orthorhombic K₂TaNbO₄ (Pmma, No. 51); r2SCAN+rVV10; enthalpy of formation -2.38 eV/atom
cubic Li₃LaN₂ (Ia3̄, No. 206); r2SCAN meta-GGA; enthalpy of formation -0.81 eV/atom
triclinic Mn₂Cr₅SbO₁₂ (P1̄, No. 2); r2SCAN+U; enthalpy of formation -2.17 eV/atom
hexagonal KSnAs (P6₃mc, No. 186); r2SCAN meta-GGA; enthalpy of formation -0.50 eV/atom
monoclinic NH₄Cd₂F₅ (P2₁/m, No. 11); r2SCAN+rVV10; enthalpy of formation -1.72 eV/atom
monoclinic RbCa₂Mo₂ReO₁₂ (C2/c, No. 15); r2SCAN meta-GGA; enthalpy of formation -2.45 eV/atom
rhombohedral PdSi₉ (R3̄m, No. 166), spin polarization neglected; r2SCAN meta-GGA; enthalpy of formation -0.04 eV/atom
trigonal Pt₁₀Au₃Hg₂B₂ (P31m, No. 157); DFT-LDA; enthalpy of formation -0.09 eV/atom
tetragonal YMn₂Si₂ (I4/mmm, No. 139); SCAN; enthalpy of formation -0.62 eV/atom
monoclinic ordered In₀.₅Al₀.₅S (C2/c, No. 15); r2SCAN meta-GGA; enthalpy of formation -0.94 eV/atom
Ba3Ir2O9 (P-3m1); HSE06 hybrid DFT; enthalpy of formation -1.65 eV/atom
trigonal Hf₄AsTe₇ (P3m1, No. 156); r2SCAN meta-GGA; enthalpy of formation -0.92 eV/atom
monoclinic Ta₂V₃B₁₂ (C2/m, No. 12); r2SCAN meta-GGA; enthalpy of formation -0.63 eV/atom
hexagonal LaTa₃W₃MoSe₁₄ (P6̄, No. 174); r2SCAN+rVV10; enthalpy of formation -0.88 eV/atom
NiMn3Ge4O16 (Immm); r2SCAN+U; enthalpy of formation -1.71 eV/atom
triclinic (CH₄)₈(CS₂) (P1, No. 1); r2SCAN+rVV10; enthalpy of formation -0.22 eV/atom
defect chalcopyrite CdAl₂Te₄; r2SCAN+rVV10; enthalpy of formation -0.55 eV/atom
trigonal Na₂Zr₃O₂N₂ (P3̄m1, No. 164); r2SCAN+rVV10; enthalpy of formation -2.11 eV/atom
tetragonal Ru₂Nb₃O₁₀ (P4₂/mnm, No. 136); SCAN; enthalpy of formation -2.34 eV/atom
La8Ni3CoO16 (Pmma); r2SCAN+U; enthalpy of formation -3.04 eV/atom
tetragonal ZrSiSe (zirconium silicon selenide) (P4/nmm, No. 129); r2SCAN meta-GGA; enthalpy of formation -1.20 eV/atom
tetragonal W₂Mo₃Si₃ (I4/m, No. 87); r2SCAN meta-GGA; enthalpy of formation -0.30 eV/atom
Al3TaO7 (P-1); r2SCAN meta-GGA; enthalpy of formation -3.19 eV/atom
trigonal Ba₇Ca₁₆BeBr₄₈ (P31m, No. 157); r2SCAN meta-GGA; enthalpy of formation -2.29 eV/atom
orthorhombic ordered Ta₀.₅Nb₀.₅B (Amm2, No. 38); DFT (PBEsol); enthalpy of formation -0.86 eV/atom
monoclinic ordered Sn₀.₅Ge₀.₅Te (P2₁/c, No. 14); r2SCAN meta-GGA; enthalpy of formation -0.12 eV/atom
cubic La₃SbTe₃ (P2₁3, No. 198); r2SCAN+rVV10; enthalpy of formation -1.80 eV/atom
rhombohedral CaCdO₂ (R3̄m, No. 166); HSE06 hybrid DFT; enthalpy of formation -2.03 eV/atom
Cu16CdZn7Si7PoTe32 (P-42m); HSEsol; enthalpy of formation -0.27 eV/atom
triclinic BaLa₂O₄ (P1, No. 1); HSEsol; enthalpy of formation -3.28 eV/atom
tetragonal ZrGeTe (P4/nmm, No. 129), spin polarization neglected; r2SCAN meta-GGA; enthalpy of formation -0.89 eV/atom
monoclinic Ba₂Y₃Si₂O₉(BO₃) (P2₁/m, No. 11); r2SCAN meta-GGA; enthalpy of formation -3.38 eV/atom